Computed values

formula & symmetry & case & theory & remark & result \\
\hline
a-InZnO (In:Zn = 1:3) & - & O atom (bonded to 1 In and 3 Zn; 2.64 Å from the defect) at interstitial H (charge -1; as a hydroxyl; nearest metals Zn at 2.2 Å, Zn at 2.3 Å, In at 2.5 Å, In at 2.6 Å and In at 2.6 Å) & LAK on r²SCAN geometries & such values missed their lab check; a learned potential made the glass; it may ionize in a larger cell; metals trap two of the electrons, and in HSE06 such forms are almost never as stable as charge +1; includes a lasting rearrangement of the glass & quadrupole coupling C_Q of ¹⁷O -1.25 MHz \\
the aqueous cleavage of the Hf-O bond of Hf(OH)3-OTi(OH)3 (a cluster model of doped or mixed HfO2) by F⁻ & - & 3 further explicit waters, etchant at 1 mol/L, a path on which the metal first binds the new group & LC-ωPBE-D3(BJ)/SMD//B3LYP-D4 & this method missed its lab check; includes the metal's uptake of water; the metal may hold too few waters; forms with a further bridge, which can be much lower, were left out & Gibbs energy of the reactant complex relative to the separated reactants (25 °C) -50.3 kJ/mol; Gibbs energy of the first transition state relative to the separated reactants (Hf-F forms, 25 °C) -2.0 kJ/mol; Gibbs energy of the first intermediate relative to the separated reactants (with the bond whole and a new group other than water on the metal, 25 °C) -68.5 kJ/mol; Gibbs energy of the second transition state relative to the separated reactants (H transfer, 25 °C) -20.1 kJ/mol; Gibbs energy of the second intermediate relative to the separated reactants (with the bond whole and a new group other than water on the metal, 25 °C) -51.7 kJ/mol; Gibbs energy of the third transition state relative to the separated reactants (Hf-O breaks, 25 °C) -7.4 kJ/mol \\
Si(100)(2×1) saturated with one OH/H pair per dimer (all OH on one side of the row) & - & reaction O-H* + MoO2Cl2 → O-MoO2Cl* + HCl, A = 1.18 nm² per cell & r²SCAN+rVV10 & - & length of the new Mo-O bond in the product 1.86 Å \\
interstitial O in amorphous InGaZnO4 & - & at a site where it rests at charge 0 as a peroxide ion, with O bonded to Ga at 2.00 Å, Zn at 2.28 Å, and O bonded to Ga at 1.93 Å, Zn at 2.14 Å, In at 2.43 Å & HSE06 (relaxed in HSE06) & a learned potential made the glass; not checked against measurements, and a related check on crystals missed; one site in one model; includes a lasting rearrangement of the glass & transition level above valence band (0/-2) 1.56 eV \\
orthorhombic InLi2 & Cmcm & structure optimized with r2SCAN, axes chosen so that b > a > c & r²SCAN + Boltzmann transport with a constant mean free path & not checked against measurements & transverse orbital magnetoresistance Δρ/ρ (averaged over three axes, with field times mean free path at 100 T nm) 1.8 %; transverse orbital magnetoresistance Δρ/ρ (averaged over three axes, with field times mean free path at 1000 T nm) 35 %; longitudinal orbital magnetoresistance Δρ/ρ (averaged over three axes, with field times mean free path at 100 T nm) 0.46 %; longitudinal orbital magnetoresistance Δρ/ρ (averaged over three axes, with field times mean free path at 1000 T nm) 11 % \\
bare Mo(110) surface & - & reaction HfCl4 → HfCl3* + Cl* at a full inhibitor layer of acetic acid (bound by AcOH → C2H3O* + O* + ½ H2; 3.9 per nm²), less one molecule per cell,, 1.54 nm² surface unit cell, gas-phase pressure of 10 Pa & transition-state theory on optB88-vdW//r²SCAN+rVV10 & not checked against measurements; from a constrained structure, not a true saddle; the product can fall back, so it assumes a further step that takes 1 s; with estimated vibrations & log10 of the net rate per site in s⁻¹, ignoring competing reactions (150 °C) 2.6; log10 of the net rate per site in s⁻¹, ignoring competing reactions (250 °C) 2.1; log10 of the net rate per site in s⁻¹, ignoring competing reactions (350 °C) 1.8 \\
a-InZnO (In:Zn = 5:1) & - & O atom (bonded to 4 In; 3.70 Å from the defect) at interstitial H (charge -1; as a hydroxyl; nearest metals In at 2.7 Å, In at 2.8 Å, In at 2.8 Å, In at 2.8 Å and In at 2.9 Å) & DFT-r2SCAN & such values missed their lab check; a learned potential made the glass; metals trap two of the electrons, and in HSE06 such forms are almost never as stable as charge +1; includes a lasting rearrangement of the glass & quadrupole coupling C_Q of ¹⁷O 1.65 MHz; field-gradient asymmetry η 0.02 \\
single H atom inserted into amorphous Pd80Si20 & - & mean of the supercells, without zero-point correction & RPBE on rescaled r²SCAN geometries & the same calculation in r2SCAN missed its lab check on diffusion barriers; for H in metallic glasses such barriers are mostly above the measured ones; a learned potential made the glass & activation energy of permeation (per atom, from H2 gas) 0.32 eV; activation energy of diffusion 0.31 eV \\
hexagonal TaN (tantalum(III) nitride) & P-6m2 & free-standing (0001) slab, 0.72 nm thick,, 5 atomic planes, Ta termination on each side, ordered Cl adsorption on the top surface at 6.7 atoms nm⁻², [11-20] transport at 300 K & DFT-r2SCAN & not checked against measurements; a slightly lower magnetic state may exist; the adsorbed atoms are so close that they probably repel and overlap & ballistic conductance per width (Fermi level shifted by -0.2 eV) 6.77 G₀/nm; ballistic conductance per width (Fermi level shifted by -0.1 eV) 5.77 G₀/nm; ballistic conductance per width (Fermi level shifted by +0.1 eV) 3.57 G₀/nm; ballistic conductance per width (Fermi level shifted by +0.2 eV) 2.79 G₀/nm \\
WCl5 on Ru(0001)-(1×1)-H with H in fcc hollow sites & - & intact molecule, surface coverage 0.99 nm^-2 & r²SCAN+rVV10 & - & net Bader charge on the adsorbate -0.18 e; work function change on adsorption 0.37 eV; magnitude of the adsorbate's Hirshfeld spin moment 1.15 μB \\
O vacancy near the interface in HfO2/SiO2/Si(110) & - & 4.8 Å deep in amorphous HfO2 from its first interface with SiO2, interface 2, site bonded to 3 Hf & DFT-HSE06 & one site in one model; not converged with the cell's size; a lower structure may be missing; this method missed its lab check & effective correlation energy U (charge +1) 0.32 eV \\
4H-carborundum & P6_3mc & complex of Ti on the Si site and a C monovacancy, hk configuration, C(h) and Si(k) sites, total magnetic moment 0 μ_B for q = 0 and 1 μ_B for q = -1 & DD-r²SCAN & the spin is unsure; a lower electronic state was found; such values missed their lab check & emission width at 0 K (electron capture at charge 0) 0.39 eV; emission width at 0 K (hole capture at charge -1) 0.39 eV \\
a-InGaO (In:Ga = 2:1) & - & O atom (bonded to 3 In and 1 Ga at 1.87 to 2.33 Å), quenched structure 1, no defects & LAK on r²SCAN geometries & such values missed their lab check; a learned potential made the glass & quadrupole coupling C_Q of ¹⁷O 2.68 MHz \\
rhombohedral LaMo6S8 (lanthanum molybdenum sulfide) & R-3 & geometry optimized at the r²SCAN level & PBEsol + Boltzmann transport with a constant mean free path & not checked against measurements & transverse orbital magnetoresistance Δρ/ρ (averaged over three axes, with field times mean free path at 100 T nm) 1.4 %; transverse orbital magnetoresistance Δρ/ρ (averaged over three axes, with field times mean free path at 1000 T nm) 37 %; longitudinal orbital magnetoresistance Δρ/ρ (averaged over three axes, with field times mean free path at 100 T nm) 0.59 %; longitudinal orbital magnetoresistance Δρ/ρ (averaged over three axes, with field times mean free path at 1000 T nm) 19 % \\
the gas-phase reaction NbCl5 → NbCl4 + Cl & - & - & r²SCAN-D4//PBE0-D3(BJ) & not checked against measurements & bond dissociation enthalpy at 298 K 304.2 kJ/mol \\
the gas-phase dissociative electron attachment e⁻ + SbH2F → SbHF + H⁻ & - & - & ωB97M-V//ωB97X-D3(BJ) & not checked against measurements & thermochemical threshold energy at 0 K 1.95 eV \\
P-doped Σ9 (114)[1-10] symmetric tilt grain boundary of fcc Ir & - & ground-state interstitial site, Γ = 1/1.25 atoms/nm² & DFT-r2SCAN & this method missed its lab check & segregation energy from a substitutional site in bulk Ir (negative if bound) -1.95 eV \\
wurtzite GaN & P63mc & P migration by the interstitial mechanism, path: the lowest for long-range travel within one plane, charge +3 & DFT-r2SCAN & not checked against measurements & lowest principal value of the saddle's elastic dipole less the ground state's orientation average (positive if it expands the crystal) -16.1 eV; middle principal value of the saddle's elastic dipole less the ground state's orientation average (positive if it expands the crystal) 5.3 eV; highest principal value of the saddle's elastic dipole less the ground state's orientation average (positive if it expands the crystal) 18.9 eV \\
amorphous In-Ga-Zn oxide (In:Ga:Zn = 10:1:1) & - & O atom (bonded to 4 In; 3.85 Å from the defect) at interstitial H (charge -1; as a hydroxyl; nearest metals In at 2.6 Å, Ga at 2.7 Å, In at 2.7 Å, In at 3.1 Å and Zn at 3.2 Å) & DFT-r2SCAN & not checked against measurements; a learned potential made the glass; metals trap two of the electrons, and in HSE06 such forms are almost never as stable as charge +1; includes a lasting rearrangement of the glass; without the cell's charged background, about 0.2 eV higher per unit of positive charge; with the core hole its sign may differ & initial-state O 1s binding-energy shift (relative to its element's mean in the defect-free film) 0.01 eV; initial-state O 1s binding-energy shift (relative to the same atom without the defect) -0.17 eV \\
[Fe(C6H4O2)(H2O)4]⁺(aq) = [Fe(C6H4O2)(OH)(H2O)3](aq) + H⁺(aq) & - & ligand, in any protonation state: catecholate & ωB97M-V/SMD//B3LYP-D4 with no outer waters and a literature proton hydration energy & this method missed its lab check; the method's mean absolute error on like measurements is 4.1 log units; a ligand is largely a radical, so the oxidation state is only formal & pKa at 25 °C 7.8; standard Gibbs energy of reaction at 25 °C 44.7 kJ/mol \\
a-In–Ga–Zn–O with cation ratio In:Ga:Zn = 2:1:1 & - & O atom (bonded to 2 In and 1 Ga; 2.76 Å from the defect) at an O vacancy holding one H (charge -1; as H on metal; the missing O was bonded to 3 In and 1 Ga; nearest metals In at 1.8 Å, In at 2.4 Å, Ga at 2.6 Å, In at 3.5 Å and In at 3.6 Å) & LAK on r²SCAN geometries & such values missed their lab check; a learned potential made the glass; it may ionize in a larger cell; metals trap two of the electrons, and in HSE06 such forms are almost never as stable as charge +1; includes a lasting rearrangement of the glass & quadrupole coupling C_Q of ¹⁷O 4.12 MHz \\
tetragonal GeSi3 & P-4m2 & Fe on the Ge site, ordered alloy & DFT-r2SCAN & - & distance from the Fe atom to its nearest neighbour, Si (charge 0) 2.24 Å; displacement of the Fe atom from the lattice site (charge 0) 0.05 Å; distance from the Fe atom to its nearest neighbour, Si (charge -1) 2.24 Å; displacement of the Fe atom from the lattice site (charge -1) 0.04 Å \\
Nb & Im-3m & in shear on (112) along [-1-11], other stresses relaxed & DFT-r2SCAN & the structure may change to another form before the highest stress & true shear stress (at 14% shear strain) 4.72 GPa; true shear stress (at 17.5% shear strain) 5.76 GPa; true shear stress (at 21% shear strain) 6.12 GPa; true shear stress (at 22.8% shear strain) 5.96 GPa; true shear stress (at 24.5% shear strain) 5.48 GPa \\
gas-phase reaction Sn(OEt)2 → Sn(OH)(OEt) + C2H4 & - & - & ωB97M-V//PBE0-D3(BJ) & not checked against measurements & reaction enthalpy at 298 K 53.1 kJ/mol; Gibbs energy of reaction at 298 K and 1 bar 5 kJ/mol; Gibbs energy of reaction at 500 K and 1 bar -29 kJ/mol; Gibbs energy of reaction at 700 K and 1 bar -64 kJ/mol \\